First-principles data

Formula, Symmetry, Case, Method, Remark, Result, measured
Mo4S5SeTe2, Cm, -, GGA-PBE, doubtful, hole mass (harmonic mean over directions) 1.432 m_e, -
AlGaPSb, Pm, -, GGA-PBE, -, hole mass (harmonic mean over directions) 0.294 m_e, -
NiPSe3, R3, (0001)-plane biaxial strain: +0.75%, rev-vdW-DF2, doubtful: the gap is so narrow that the bands may be inverted, hole mass (harmonic mean over directions) 0.833 m_e, -
Al2CS, R3m, -, LDA, -, hole mass (harmonic mean over directions) 0.503 m_e, -
ordered In1.5Al0.5O3, R3, -, r²SCAN, doubtful, hole mass (harmonic mean over directions) 2.617 m_e, -
GaAlO3, P21, -, GGA-PBEsol, doubtful, hole mass (harmonic mean over directions) 3.917 m_e, -
cubic perovskite YAlO3, Pm-3m, -, BLYP, -, hole mass (harmonic mean over directions) 0.769 m_e, -
MoTe2, -, "2D sheet, in-plane ε_xx = ε_yy = -1%", LDA, -, "hole mass (harmonic mean over directions) 0.707 m_e; energy relative to the unstrained cell 2.649 meV/atom; mean in-plane stress, positive in tension -1.219 N/m", -
GeSi6, R3m, -, LDA, -, hole mass (harmonic mean over directions) 0.203 m_e, -
ordered Cd0.5Zn0.5Te, P3m1, -, GGA-PBE, -, hole mass (harmonic mean over directions) 0.180 m_e, -
Hf2ZrSiO8, P-4m2, -, GGA-PBE, -, hole mass (harmonic mean over directions) 1.444 m_e, -
Cs2HgTe2, Pbam, constrained to the Cs2HgSe2 lattice, GGA-PBE, doubtful, hole mass (harmonic mean over directions) 1.297 m_e, -
SrSe, Fm-3m, strained +3.6% in shear between [001] and [110], GGA-PBEsol, -, hole mass (harmonic mean over directions) 0.416 m_e, -
PbCdSe2, I4/mcm, -, GLLB-SC, -, hole mass (harmonic mean over directions) 0.314 m_e, -
KNaH4N2, Pm, -, PW91, doubtful, hole mass (harmonic mean over directions) 1.353 m_e, -
h-BN, P63/mmc, +0.8% uniaxial strain along [1-100], rev-vdW-DF2, doubtful, hole mass (harmonic mean over directions) 1.035 m_e, -
Hf2SnSiO8, I-4m2, -, GGA-PBE, doubtful, hole mass (harmonic mean over directions) 3.867 m_e, -
β-quartz SiO2, -, (10-10)-plane biaxial strain: +3%, GGA-PBE, doubtful, hole mass (harmonic mean over directions) 2.408 m_e, -
Si3Ge3N8, Pm, -1.2% biaxial strain in the (001) plane, GGA-PBE, doubtful, hole mass (harmonic mean over directions) 1.562 m_e; energy relative to the unstrained cell 4.339 meV/atom, -
WSeS, P-3m1, +2.4% axial strain in the [1-100] direction, PBE+D3(BJ), -, "hole mass (harmonic mean over directions) 0.698 m_e; energy relative to the unstrained cell 6.788 meV/atom; uniaxial stress, positive in tension 4.868 GPa", -
TiO2(B), -, (001)-plane biaxial strain: +0.8%, GGA-PBEsol, doubtful, hole mass (harmonic mean over directions) 3.828 m_e, "unstrained TiO2 (anatase, I41/amd): hole mass 0.8 m_e"
ordered KBr0.5I0.5, P4/mmm, -, GGA-PBE, -, hole mass (harmonic mean over directions) 1.228 m_e; shear modulus (Hill average) 6.44 GPa; Young's modulus (Hill average) 16.36 GPa; elastic constant C11 20.02 GPa; elastic constant C12 11.16 GPa, -
TiSiO4, P63, -, GGA-PBEsol, doubtful, hole mass (harmonic mean over directions) 1.780 m_e, -
GeBi2S2Te2, Cm, -, r²SCAN, -, hole mass (harmonic mean over directions) 0.202 m_e, -
zincblende ZnS, F-43m, +1.6% axial strain in the [001] direction, GGA-PBE, -, "hole mass (harmonic mean over directions) 0.365 m_e; energy relative to the unstrained cell 0.837 meV/atom; uniaxial stress, positive in tension 0.918 GPa", "unstrained ZnS (zincblende, F-43m): hole mass 0.59 m_e (300 K)"
Li6F5Br, P2/m, 6 GPa, LDA, doubtful, hole mass (harmonic mean over directions) 0.540 m_e, -
Ca2PH, P-6m2, 6 GPa, GGA-PBEsol, -, hole mass (harmonic mean over directions) 1.051 m_e, -
CdZnSn2O6, R3, "(10-10) plane strained biaxially by +1.5%, remaining dimensions unchanged", LDA, doubtful, hole mass (harmonic mean over directions) 2.546 m_e; energy relative to the unstrained cell 5.095 meV/atom, -
InGa2Al3N6, Cm, strained +6.75% in shear between [010] and [100], GGA-PBE, -, hole mass (harmonic mean over directions) 0.628 m_e; energy relative to the unstrained cell 14.81 meV/atom; shear stress 5.931 GPa, -
Na2CoSiO4, C2/m, -, GGA-PBE, doubtful: the gap is so narrow that the bands may be inverted, hole mass (harmonic mean over directions) 4.044 m_e, -
GaSe, C2/m, -, optB88-vdW, -, hole mass (harmonic mean over directions) 0.285 m_e, "GaSe (phase not stated): hole mass 0.5 m_e (density-of-states, approximate value, p-type, Hall constant)"
Al3Ta3N8, R-3m, -, GGA-PBE, -, hole mass (harmonic mean over directions) 0.666 m_e, -